## orthorhombic LuFeCo in Imma, No. 74
r²SCAN results
maximum local magnetic moment: 2.66 μB
saturation magnetic polarisation J_s: 0.82 T
Fermi-level spin polarization magnitude: 33 %
energy gain of the FM state over the most stable alternative spin configuration: 136 meV per magnetic atom

## V4MoBC4 in Cmcm, no spin
PBE results
E_f: -0.5 eV per atom

## Fe2RhSi in P4/nmm
r²SCAN results
density: 8.45 g/cm3
cohesive energy: 5.33 eV per atom
electronic density of states at the Fermi level N(E_F): 0.266 per eV per atom

## cubic La₃V₄O₁₂ in Im-3, No. 204
PBE results
magnetic moment: 0.0 μB per atom

## tetragonal EuMn₂GeSi in I4mm, No. 107
r²SCAN results
density: 6.46 g/cm3
decomposition energy (negative if stable): 3 meV/atom
cohesive energy: 3.99 eV per atom
electronic density of states at the Fermi level N(E_F): 0.46 per eV per atom

## tetragonal Ta₃Ir₁₃P₂ in P4/mmm, No. 123
r²SCAN results
elastic shear modulus: 173.6 GPa
Young's modulus E: 442 GPa

## CaBeC in Pnma
r²SCAN results
density: 2.45 g/cm3
cohesive energy: 4.67 eV per atom

## hexagonal La₂NiSnTe in P6₃/mmc, No. 194
r²SCAN results
E_f: -1.2 eV per atom

## orthorhombic BiCuI₄ in Imma, No. 74
r2SCAN+rVV10 results
remark: the crystal is unstable
ΔE_rxn for decomposition yielding solid iodine: 0.04 eV per I atom

## cubic GdCu in Pm-3m, No. 221
PBE results
elastic shear modulus: 32 GPa
Young's modulus E: 83 GPa

## tetragonal MgMnN₂ in I4₁/amd, No. 141
r²SCAN results
calculated energy band gap: 0.0 eV

## orthorhombic TaRuP in Pnma, No. 62
PBE results
density: 12.22 g/cm3
cohesive energy: 6.91 eV per atom
electronic density of states at the Fermi level N(E_F): 0.23 per eV per atom

## tetragonal KTlO₂ in I-42d, No. 122
r²SCAN results
mass of O₂ liberated in step 1 per unit mass of starting material: 5.8 %

## cubic ReF₃ in Pm-3m, No. 221
r2SCAN+rVV10 results
E_f: -1.6 eV per atom

## CuMnF4 in C2/m
HSE06 results
cell volume per atom: 13 A^3/atom

## orthorhombic Rb₂MgVF₆ in Pmma, No. 51
r²SCAN results
density: 3.73 g/cm3
decomposition energy (negative if stable): 80 meV/atom
cohesive energy: 4.55 eV per atom